Calculated properties

| compound | space group | system | functional | remark | result |
|---|---|---|---|---|---|
| Ba₂CuO₆Pu | I4/m, No. 87 | - | r2SCAN+U | - | quadrupole coupling size (Cu) 69.1 MHz; highest NQR line (Cu) 34.5 MHz |
| AuO | P2₁/c, No. 14 | - | DFT-HSE06 | - | calculated least direct gap 1.34 eV; calculated band gap with spin-orbit coupling 0.94 eV; calculated least direct gap with spin-orbit coupling 1.28 eV |
| Na2CrH2F8 | C2/m | - | r2SCAN+U | - | gap slope with pressure -5.1 meV/GPa; calculated gap slope with log volume 0.19 eV; calculated least direct gap slope with log volume 0.19 eV; log moment slope with log volume 0.05; hydrostatic bulk modulus 36.2 GPa |
| C₂₀H₂₀S₄Sn | I4̄, No. 82 | - | r2SCAN+rVV10 shifted to the HSE06 gap | - | refractive index at 589 nm (across c) 1.84; refractive index at 589 nm (along c) 1.98 |
| yttrium sulfide | C2/c, No. 15 | - | r2SCAN+rVV10 | - | hole mass (at 7° from the normal to the ab plane) 0.82 m_e; hole mass (at 7° from a) 2.0 m_e; hole mass (along b) 2.9 m_e |
| Ir₄SnZn₂Zr | P4/mmm, No. 123 | - | DFT-r2SCAN | - | absorption of a small sphere in water (400 to 700 nm) 12 μm²/μm³; absorption of a small sphere in water (700 to 1350 nm) 4.8 μm²/μm³ |
| Au₄GaMgSc₂ | R3̄m, No. 166 | - | DFT-r2SCAN | - | wavelength (dip in reflectance) 470 nm; reflectance (dip in reflectance) 43 % |
| CaZnHf2N4 | Cmcm | - | DFT-r2SCAN | - | r2SCAN gap without the coupling 0.99 eV |
| Sr3Ga2Sn2 | Immm | - | DFT-r2SCAN | - | volume 31 Å³/atom |
| AlGdPd | Pnma, No. 62 | 155Gd Mössbauer effect | DFT-r2SCAN | - | isomer shift against a source in SmPd3 (Gd) 0.26 mm/s; quadrupole coupling (Gd) 4.74 mm/s; field gradient Vzz (Gd) 10.8 ×10²¹ V/m²; field gradient's asymmetry (Gd) 0.03 |
| Au₂LaNi₃ | P6/mmm, No. 191 | - | DFT-r2SCAN | - | resistivity times mean free path along worst axis 19.2 ×10⁻¹⁶ Ω m²; spin polarisation of current 3 % |
| As₂LuO₈Rb₃ | P3̄m1, No. 164 | - | r2SCAN+SOC | - | valence spin splitting 0.00 meV; valence spin splitting coefficient α 0.00 eV Å; conduction spin splitting 0.00 meV; conduction spin splitting coefficient α 0.00 eV Å |
| C₄H₄FN₃O | P2₁/c, No. 14 | - | r2SCAN+rVV10 shifted to the HSE06 gap | - | refractive index at long wavelengths 1.77; electronic permittivity 3.14; refractive index at 589 nm 1.82; birefringence at long wavelengths 0.474; birefringence at 589 nm 0.518; Abbe number 22 |
| BiTi4N2S | P-6m2 | - | DFT-r2SCAN | metallic, and in good metals electrons carry most of the heat | bulk over shear modulus 1.99; longitudinal sound speed 6.14 km/s; transverse sound speed 3.37 km/s; mean sound speed 3.76 km/s; Debye temperature 467 K; minimum lattice thermal conductivity 1.2 W/(m K) |
| Al4CON2 | I-42m | - | DFT-r2SCAN | - | r2SCAN gap without the coupling 2.48 eV |
| Mg2ZnAl3 | Cm | - | DFT-r2SCAN | - | resistivity times mean free path along worst axis 20.3 ×10⁻¹⁶ Ω m² |
| Al₅La₆Zn | Cmmm, No. 65 | - | DFT-r2SCAN | - | formation energy -0.4 eV/atom |
| F₆IrTl₃ | Immm, No. 71 | 193Ir Mössbauer effect | DFT-r2SCAN | - | isomer shift against Ir metal (Ir) -3.01 mm/s |
| Mn(NH3)2I2 | C2/m | - | r2SCAN+U+rVV10 shifted to the HSE06 gap | - | refractive index at long wavelengths 1.89; electronic permittivity 3.56; refractive index at 589 nm 1.94; birefringence at long wavelengths 0.122; birefringence at 589 nm 0.138; Abbe number 24 |
| Ga₂Ni₂Zn | P3̄m1, No. 164 | - | DFT-r2SCAN | - | plasma frequency 6.13 eV; rms Fermi velocity 7.27 ×10⁵ m/s; resistivity times mean free path 9.62 ×10⁻¹⁶ Ω m²; lowest plasma frequency 5.64 eV; highest plasma frequency 6.36 eV; resistivity times mean free path along best axis 8.84 ×10⁻¹⁶ Ω m² |
| AgLaO₄Ti | P4/nmm, No. 129 | - | r2SCAN shifted to the HSE06 gap | - | refractive index at 589 nm (across c) 2.25; refractive index at 589 nm (along c) 2.33 |
| monoammine yttrium borohydride | Cmc2₁, No. 36 | - | r2SCAN+rVV10 | - | electron mass within layers 0.65 m_e; electron density of states mass 1.6 m_e; effective density of conduction states at 300 K 5.3e+19 per cm³; distance to the next conduction band 0.00 eV; hole mass 2.2 m_e; hole mass within layers 1.6 m_e |
| Cl₆Fr₂MoNa | Fm3̄m, No. 225 | - | r2SCAN+U+rVV10 shifted to the HSE06 gap | - | refractive index at long wavelengths 1.82; electronic permittivity 3.32; refractive index at 589 nm 1.86; Abbe number 31; onset of direct absorption at 1 per μm 4.53 eV; calculated onset above band gap 0.93 eV |
| CaLa₂O₆Sn | R3̄, No. 148 | - | r2SCAN+SOC | - | valence spin splitting 0.00 meV; valence spin splitting coefficient α 0.00 eV Å; conduction spin splitting 0.00 meV; conduction spin splitting coefficient α 0.00 eV Å |